Computed values

boron nitride (BN), PKA on the B sublattice, hexagonal BN structure, bonded to 3 N, 192-atom cell at 0 K, at r2SCAN+rVV10's lattice, kicked about 3° off [-1010], 3° from pointing at a bonded neighbour, on a line that passes 0.1 Å from the N atom 1.4 Å ahead, one trajectory after a recoil of 39.1 eV
functional: RPBE on r2SCAN geometries
remark: not checked against measurements
excess energy of the relaxed damaged cell over the undamaged cell: 8.87 eV